Simulation summary

Task: estimate the ωB97M-V/SMD//B3LYP-D4 result for Si-O bond breaking by aqueous F⁻/NH4⁺ etchant in the Si(CH3)2(OH)-OSiH3 cluster model of low-k carbon-doped oxide (explicit solvation by 3 extra waters, 1 molar etchant in preassociated form, associative channel) (remark: this method missed its lab check).
Answer: ΔG‡ at 25 °C (maximum rise in G from the reactants or any prior minimum) 73.3 kJ mol⁻¹ and lg(k/s⁻¹) per bond from Eyring theory at 25 °C and c(preassociated etchant) = 1 mol/L -0.1

Task: estimate the RPBE result for P at the fcc Cu Σ27 (115) symmetric tilt boundary about [1-10] (number of solute atoms per unit GB area = 1.0 nm⁻²) (remark: the same calculation in r2SCAN missed its lab check; may depend on the cell's size).
Answer: impurity segregation energy at its preferred segregation site, relative to its preferred site in bulk copper (negative if bound) -0.23 eV

Task: estimate the PBE0-D3(BJ)//ωB97X-D3(BJ) result for an intermediate of the gas-phase ligand exchange Ta(CH3O)5 + SiH3N(CH3)2 → Ta(N(CH3)2)(CH3O)4 + SiH3OCH3 (singlet state, old and new bonds both present) (remark: not checked against measurements).
Answer: enthalpy change from the free reactants at 298 K -61.5 kJ mol⁻¹

Q: What does rev-vdW-DF2 give for atomic Cl adsorbed on Ni/Si-terminated NiSi(111) precovered with 1.9 (EtCp) per nm² (in-plane cell area 1.54 nm²)?
A: The net Bader charge of the adsorbate is -0.75 e, the adsorbate-induced work function change is 0.17 eV and the upper end of the adsorbate's harmonic vibrational spectrum is 298 cm-1.

Task: estimate the rev-vdW-DF2 result for the band of the Si-O stretch of O bonded to Hf and Si (mixed with the Hf-O stretch of O bonded to Hf and Si; motion of the slab's own bonds; one mode per cell) at the reacting site after the step O-Hf(C5H5)(OH)2* + H2O → O-Hf(OH)3* + CpH (earlier: HfCp(NMe2)3 binds at O-H and loses NMe2 as HNMe2, then H2O replaces the grafted group's NMe2 with OH, releasing HNMe2 (twice)) on α-cristobalite SiO2(101) with a single-silanol density of 4.9 nm⁻² (in-plane cell area of 1.6 nm²) (remark: such values missed their lab check in r2SCAN+rVV10; the product may have lower forms).
Answer: ν̃_harm 1029 cm-1

Q: What does r2SCAN-D4/SMD//B3LYP-D4 give for the aqueous cleavage of the Zn-O bond of Zn(OH)(H2O)2-OZn(OH)(H2O)2 (a cluster model of an oxide of In, Ga, Zn or Sn, such as IGZO or ITO) by Cl⁻ (with 3 extra explicit water molecules and 1 M etchant, route where the new group first attaches to the metal) (remark: this method missed its lab check; includes the metal's uptake of water; the metal may hold too few waters; forms with a further bridge, which can be much lower, were left out)?
A: The ΔG(separated reactants → reactant complex) at 25 °C is -20.3 kJ mol⁻¹ and the Gibbs energy with respect to the infinitely separated reactants of the intermediate with the bond intact and a new group other than water coordinated to the metal at 25 °C is -46.2 kJ mol⁻¹.

Q: What does DD-PBE0 on r2SCAN geometries give for an extra Al atom in amorphous Hf2Si2O5N2 (Fermi level at mid-gap) (remark: not checked against measurements; a learned potential made the glass)?
A: The most stable charge state is 3 e.

Q: What does LC-ωPBE-D3(BJ)/SMD//B3LYP-D4 give for the aqueous cleavage of the Ge-Si bond of GeH(SiH3)(OH)-SiH3 (a cluster model of SiGe) by water (helped by H3PO4) (3 further explicit waters, etchant at 1 mol/L, an alternative to the lowest path found, dissociative path) (remark: this method missed its lab check; ωB97M-V's barriers for Ge and SiGe are far above those from measured etch rates)?
A: The ΔG‡ at 25 °C (maximum rise in G from the reactants or any prior minimum) is 191.5 kJ mol⁻¹.

Q: What does HSE06 on r2SCAN geometries give for a Zn atom (bonded to 4 O; to 5 O without the defect; 2.27 Å from the defect) at an O vacancy (charge +2; the missing O was bonded to 1 In and 3 Zn; nearest metals Zn at 2.2 Å, In at 2.2 Å, Zn at 2.3 Å, Zn at 2.3 Å and In at 2.8 Å) in amorphous In-Ga-Zn oxide (In:Ga:Zn = 5:1:3) (remark: such values missed their lab check; a learned potential made the glass)?
A: The C_Q(⁶⁷Zn) is 12.6 MHz.

Q: What does HSE06 give for a near-interface V_Si at SiO2/relaxed Si0.5Ge0.5(001) (1.8 Å into the Si0.5Ge0.5 from interface 2, at a site bonded to 1 Ge + 1 O + 2 Si) (remark: one site in one model; the defect moves or rebonds away from this site; includes a wider rearrangement of the stack; not converged with the cell's size; this method missed its lab check; includes rebonding)?
A: The optical (vertical) defect level for charge +1 → 0, referenced to the valence band edge of Si0.5Ge0.5 is 0.56 eV, the relaxation energy after the vertical transition from charge +1 to 0 is 0.53 eV and the mass-weighted atomic displacement on charge capture or emission, ΔQ (+1/0) is 17.9 amu^½ Å.

Q: What does HISS give for V_O–2H complex near the interface of a-La2O3 on a-HfO2 (0.5 angstroms inside the HfO2 (amorphous) from interface 1) (remark: one site in one model; shallow levels aren't counted; the passivant doesn't stay bonded at the defect; includes a wider rearrangement of the stack; its depth differs with its charge)?
A: The stable charge state q at EF = EV (amorphous La2O3) is 4 e and the stable charge state with the Fermi level at the conduction band minimum of a-La2O3 is -2 e.

Q: What does PBEsol give for interstitial Sb in MgO (Fm-3m) (in the lowest form on its migration path) (remark: not checked against measurements)?
A: The P_min (q = -1, EF at VBM), lowest principal value of the elastic dipole tensor Pij (P > 0 for expansion) is 45.4 eV, the middle principal elastic dipole moment at charge -1, Fermi level at VBM (sign convention: positive expands the crystal) is 55.0 eV and the highest elastic dipole principal value for the defect with charge -1, Fermi level at the top of the valence band (expansion positive) is 55.0 eV.

Task: estimate the RPBE//rev-vdW-DF2 result for the formation of CH* and O* from adsorbed HCO on (010)-oriented ScSi with Sc/Si surface termination (Miller indices for c < a < b) (remark: not checked against measurements).
Answer: reaction energy at infinite separation of the adsorbed species -1.01 eV

Q: What does TASK give for the C-for-Si substitution in the near-interface region of the SiO2/4H-SiC(1-100) stack (0.3 Å deep in the a-SiO2 layer measured from interface 1, bonded to 1 C and 3 O) (remark: one site in one model; includes a wider rearrangement of the stack; involves a charge that breaks a bond of the interface's own; the same calculation in HSE06 missed its lab check)?
A: The E(0/-2) − EV in terms of the 4H-SiC valence band edge is 2.64 eV.

Q: What does DD-r2SCAN give for a calcium atom occupying a hafnium lattice site complexed with an oxygen vacancy in monoclinic HfO2 (P21/c) (lowest-energy configuration for each charge state) (remark: not checked against measurements)?
A: The ΔV_rel (q = -2, EF = EV) is 7.6 Å^3, the relaxation volume in charge state -2 with the Fermi level at the conduction band minimum is 5.1 Å^3, the ∂E^f/∂ε_biax, (001) plane, tensile ε > 0, q = -2, EF = VBM is -173 meV/% and the strain coefficient of the formation energy for uniaxial stress along [100], tension positive, charge state q = -2, EF = VBM is -119 meV/%.

Task: estimate the r²SCAN result for Zn replacing Si near the interface of an amorphous SiO2 layer on amorphous InGaZnO4 (2.3 Å into the amorphous SiO2 from interface 1, at a site bonded to 4 O, Fermi level at the VBM of amorphous InGaZnO4, against hcp Zn and Si) (remark: one site in one model; includes a wider rearrangement of the stack; not converged with the cell's size; not checked against measurements).
Answer: defect formation energy in charge state +1 7.59 eV and defect formation energy in charge state 0 7.96 eV

Q: What does HSE06 give for a silver atom occupying a silicon lattice site in zinc-blende GeSi (an ordered alloy, charge -1, spin 1, about C3v symmetry, nucleus: Ge with 3 Si at 2.36 to 2.39 Å and 1 Ag at 2.50 Å, 2.5 Å from the atom with the most spin, mean of 3 alike) (remark: the ground state is unsure)?
A: The Voronoi atomic spin population ρ is 0.269 electrons, the s-projected spin magnetization within the atom's PAW sphere is 0.021 electrons, the p-orbital spin population in the atom's PAW sphere is 0.139 electrons and the d-orbital spin population in the atom's PAW sphere is 0.002 electrons.

Q: What does HSE06 on r2SCAN+rVV10 geometries give for wurtzite BeO with Zn on 41.7% of the cation sites (stress-free, one quasi-random Be28Zn20O48 cell) (remark: this method missed its lab check)?
A: The calculated E_gap (counting any defect levels) is 4.87 eV.

Q: What does HSE06-D3(BJ)//r2SCAN+rVV10 give for the reaction Hf* + 4 F* + NH3(g) → Hf vacancy + HfF4(NH3)(g) at a top Hf atom (originally bonded to 6 F; already out on the surface, 6.3 Å from its lattice site) on fluorinated m-HfO2(-111), F areal density 18.3 × 10¹⁴ cm⁻² (reconstructed surface, 1.31 nm² cell) (remark: not checked against measurements; the surface has many rebuilt forms, and lower ones may exist; the surface is metastable, as it has a lower form)?
A: The overall reaction energy per removed atom is 1.40 eV.

Task: estimate the r²SCAN result for diffusion of interstitial manganese in rhombohedral AlLaO3 (path: the lowest for long-range travel, charge +2) (remark: rough, as the host's stress is far from linear; a rival form or path lies close; the supercell may bias an open shell's anisotropy; not checked against measurements).
Answer: migration barrier at a hydrostatic volumetric strain of -1.5% 2.647 eV, migration barrier at a hydrostatic volumetric strain of +1.5% 2.529 eV, migration energy at +2% biaxial strain in the (001) plane 2.270 eV and diffusion barrier for the most favourable orientation under uniaxial [100] loading, strain +1% 2.420 eV

Task: estimate the binary-encounter-Bethe (BEB) theory on G0W0 levels//ωB97X-D3(BJ) result for gaseous HfCl(OMe)3 (name: chlorotrimethoxohafnium) (remark: not checked against measurements).
Answer: σ_ion (total, electron impact, 12 eV) 0.622 Å², σ_ion (total, electron impact, 15 eV) 2.93 Å², σ_ion (total, electron impact, 20 eV) 7.71 Å², σ_ion (total, electron impact, 30 eV) 14.6 Å², σ_ion (total, electron impact, 50 eV) 20.6 Å² and σ_ion (total, electron impact, 70 eV) 22.2 Å²

Q: What does harmonic transition-state theory on RPBE//rev-vdW-DF2 give for the reaction Rh(C2H4)2(Cp)* → Rh(C2H4)2* + (Cp)* on Rh(100) (remark: an adsorbate's ring lies on the surface, and has nearly left its metal; the barrier may be too low, as DFT didn't follow the whole path)?
A: The log10 k_fwd (s⁻¹) at 200 °C is 12.0, the log10 k_fwd (s⁻¹) at 300 °C is 12.1 and the log10 k_fwd (s⁻¹) at 400 °C is 12.2.

Task: estimate the transition-state theory on HSE06-D3(BJ)//r2SCAN+rVV10 result for the reaction Ga(CH3)2* → GaCH3* + CH3* (decomposition of an adsorbed fragment; the group's CH3 moves to a surface Al atom that is three or more bonds from its site, and its Ga atom bonds to a surface N atom that is two bonds from its site) at two bonded surface atoms (Al-H and N-Ga(CH3)2) on otherwise unpassivated AlN(10-10) surface (A = 1.23 nm² per surface cell) (remark: r2SCAN+rVV10 missed its lab check on barriers).
Answer: log10 k (k in s⁻¹) at 1100 °C 11.3, log10 k (k in s⁻¹) at 1350 °C 11.4 and log10 k (k in s⁻¹) at 1600 °C 11.5

Task: estimate the RPBE//r2SCAN+rVV10 result for the reaction OH* → O* + H* (ligand's decomposition on a metal; following H2O → OH* + H) on bare Co(0001) (0.84 nm² cell) (remark: not checked against measurements).
Answer: reaction energy (negative = exothermic) -0.06 eV

Task: estimate the HISS result for a fluorine atom occupying an arsenic lattice site in cubic AsGa (net spin moment: 0 μB for charge +2, 1 μB for charge +1) (remark: one charge is never the lowest (negative U); such values missed their lab check).
Answer: classical (Franck-Condon) emission energy for radiative electron capture at charge +2 0.36 eV, vertical photoionization energy for electron emission from charge state +1 1.34 eV, photon energy of vertical emission on hole capture at charge +1, if radiative 0.38 eV and vertical optical ionization energy, hole to the valence band, initial charge state +2 1.36 eV

Task: estimate the DLPNO-CCSD(T)/CBS//B3LYP-D4 plus ωB97M-V/SMD solvation with no outer waters and a literature proton hydration energy result for the dissociation step [Au(C2H7NO)(H2O)]⁺ = [Au(C2H7NO)(OH)] + H⁺ (aqueous) (ligand, in any protonation state: ethanolamine) (remark: the same calculation in ωB97M-V/SMD missed its lab check; the method's mean absolute error on like measurements is 4.4 log units).
Answer: −log₁₀ Ka (T = 25 °C) 4.4

Q: What does r2SCAN ΔSCF give for an O atom (neighbours Ga at 1.85 Å (which has 4 O), Ga at 1.94 Å (4 O), Ga at 2.05 Å (5 O); H at 2.25 Å; 2.25 Å from the defect) at interstitial H (charge -1; as H on metal; nearest metals Zn at 1.6 Å, Ga at 1.8 Å, Ga at 2.7 Å, Ga at 2.8 Å and Ga at 2.8 Å) in amorphous gallium zinc oxide with an atomic Ga:Zn ratio of 5:1 (remark: not checked against measurements; a learned potential made the glass; usually not the lowest form at this charge; without the cell's charged background, about 0.2 eV higher per unit of positive charge)?
A: The O 1s BE shift vs. mean O BE of the defect-free film is -0.49 eV.

Q: What does ωB97X-D3(BJ) give for gaseous Ga(CH3)2F?
A: The total dipole moment is 2.86 D.

Task: estimate the r2SCAN molecular dynamics result for the recoil ejection of Ge from the surface of fluorinated rutile GeO2(110), with 5.6 terminal F and 5.6 bridging F per nm² (kick along the outward normal to the Ge atom, which has 4 Ge-O and 2 Ge-F bonds to the surface and lies 1.96 Å below the highest atom, 1.07 nm² cell at 0 K, one trajectory after a recoil of 17.16 eV, the departing fragment being the kicked atoms with any ligands that hung on them, less any that have broken away).
Answer: Δz(t = 8.17 fs) of the outgoing fragment 0.53 Å, Δz(t = 18.05 fs) of the outgoing fragment 1.06 Å, Δz(t = 30.18 fs) of the outgoing fragment 1.57 Å, Δz(t = 42.24 fs) of the outgoing fragment 2.01 Å, Δz(t = 58.76 fs) of the outgoing fragment 2.54 Å and Δz(t = 76.75 fs) of the outgoing fragment 3.05 Å

Task: estimate the HSE06 result for a chromium interstitial in sphalerite (SZn) (remark: a lower state may be missing; a further charge may be stable; this method missed its lab check).
Answer: maximum stable charge state, q_max 2 e and lower end of the stable charge-state range 0.00 e

Q: What does r²SCAN give for an H atom (neighbours Ga at 1.67 Å (which has 3 O), Ga at 2.16 Å (3 O); nearest O at 2.35 and 2.43 Å) at an O vacancy with one H 2.2 Å away (charge 0; as H on metal; the missing O was bonded to 3 Ga; the metals nearest to the vacant site are Ga at 1.6 Å, Ga at 1.7 Å, Ga at 2.4 Å, Ga at 3.7 Å and Ga at 3.7 Å) in amorphous InGaZnO_x (In/Ga/Zn molar ratio 1/4/1) (remark: a learned potential made the glass; this form is never the stable one in HSE06)?
A: The s-projected atomic spin population (PAW sphere) is 0.162 electrons.

Q: What does PBEsol on HSE06 geometries give for a magnesium atom occupying a boron lattice site complexed with a magnesium atom occupying a boron lattice site in cubic BN (q = -1, S = 1/2, approximately C_2v symmetry)?
A: The total net spin on boron atoms is 0.02 electrons, the total net spin on magnesium atoms is 0.03 electrons and the total net spin on nitrogen atoms is 0.95 electrons.